First-principles data

Na2CaGe6O14 (C2, No. 5) by DFT (r2SCAN) -> Ge 4s orbital occupancy per atom 0.6, VBM-referenced center of mass of the occupied Ge 4s partial DOS -7.46 eV, Ge 4p orbital occupancy per atom 1.0, VBM-referenced center of mass of the occupied Ge 4p partial DOS -4.27 eV, O 2p orbital occupancy per atom 5.0, VBM-referenced center of mass of the occupied O 2p partial DOS -2.45 eV
C9H21O4P (P63, No. 173) by r²SCAN+rVV10 -> C 2p orbital occupancy per atom 3.1, VBM-referenced center of mass of the occupied C 2p partial DOS -4.30 eV, H 1s orbital occupancy per atom 0.7, VBM-referenced center of mass of the occupied H 1s partial DOS -4.78 eV, P 3p orbital occupancy per atom 1.9, VBM-referenced center of mass of the occupied P 3p partial DOS -4.97 eV
Pd5SnBi (P4/mmm, No. 123) by DFT (r2SCAN) -> Pd 4d orbital occupancy per atom 9.4, mean energy of the filled palladium 4d states measured from the Fermi level -3.02 eV, Sn 5s orbital occupancy per atom 1.3, mean energy of the filled tin 5s states measured from the Fermi level -8.35 eV, Sn 5p orbital occupancy per atom 2.6, mean energy of the filled tin 5p states measured from the Fermi level -3.63 eV
Ba2PdSn2 (C2/m, No. 12) by DFT (r2SCAN) -> Ba 5p orbital occupancy per atom 6.0, mean energy of the filled barium 5p states measured from the Fermi level -13.93 eV, Pd 4d orbital occupancy per atom 9.5, mean energy of the filled palladium 4d states measured from the Fermi level -2.74 eV, Sn 5s orbital occupancy per atom 1.6, mean energy of the filled tin 5s states measured from the Fermi level -6.96 eV
Fe15GaGe4 (P4/mmm, No. 123) by DFT (r2SCAN) -> Fe 3d orbital occupancy per atom 6.8, mean energy of the filled iron 3d states measured from the Fermi level -2.80 eV, Ga 4s orbital occupancy per atom 1.3, mean energy of the filled gallium 4s states measured from the Fermi level -7.70 eV, Ga 4p orbital occupancy per atom 2.7, mean energy of the filled gallium 4p states measured from the Fermi level -4.02 eV
Ta4Mo3 (I4/mmm, No. 139) by DFT (r2SCAN) -> Ta 5d orbital occupancy per atom 3.9, mean energy of the filled tantalum 5d states measured from the Fermi level -1.95 eV, Mo 4d orbital occupancy per atom 5.3, mean energy of the filled molybdenum 4d states measured from the Fermi level -1.93 eV
La2ZrAu3Al4 (P-4m2, No. 115) by DFT (r2SCAN) -> Au 5d orbital occupancy per atom 9.5, mean energy of the filled gold 5d states measured from the Fermi level -5.34 eV, Al 3p orbital occupancy per atom 2.3, mean energy of the filled aluminum 3p states measured from the Fermi level -2.56 eV
Cu3Mn(PO4)4 (Pm, No. 6) by r²SCAN+U -> O 2p orbital occupancy per atom 5.0, VBM-referenced center of mass of the occupied O 2p partial DOS -3.18 eV